Computed values

Q: What does PBE+U give for Mn2BiCl [P-6m2]?
A: The magnetic moment is 0.00 μ_B/atom.

Q: What does DFT-r2SCAN give for Ba2FeIn2O6 [C2/m]?
A: The magnetic moment is 0.36 μ_B/atom.

Task: estimate the DFT-PBE result for ZrCoH3 [Cmcm] (+1.5% biaxial strain in the (001) plane).
Answer: magnetic moment 0.14 μ_B/atom

Task: estimate the revPBE result for zinc chromite [I41/amd].
Answer: magnetic moment 0.00 μ_B/atom